Simulation summary

a 3-atom Mn cluster on bare β-Si3N4(0001) (lowest form found, unreacted with the surface) was studied in rev-vdW-DF2 (remark: the same calculation in r2SCAN+rVV10 missed its lab check; the surface is metastable, as it has a lower form), where its average adatom–adatom binding energy per atom of the cluster, isolated-adatom reference (positive = attractive) equals -0.32 eV, its energy cost of splitting off one atom as an isolated adatom equals 0.13 eV and its binding energy per atom relative to free atoms (positive = bound) equals 3.93 eV.